Calculated properties

[r2SCAN+rVV10] Si(111) with one F bonded to every outermost Si atom, etch step (*Si)2SiF2 + Br(g) → (*Si)SiBrF2 + *Si• (Br• breaking the Si-Si back bond; once the site has reacted with 1 F2), surface unit cell of 1.15 nm² (remark: an adsorbed atom starts beneath the surface; the path was followed in a higher electronic state): length of the new Si-Br bond in the product = 2.18 Å